Simulation summary

Within DFT-PBEsol, tetragonal Y$_3$O$_4$At (P4/mmm) (in the La$_3$O$_4$At lattice) is found to have an absorption edge at α = 10 μm⁻¹ of 3.058 eV, a reflectivity at 589 nm of 20.27 %, a refractive index at 589 nm of 2.637, a 589 nm extinction coefficient of 0.032, a refractive index at 193 nm of 1.958 and a 193 nm extinction coefficient of 1.372.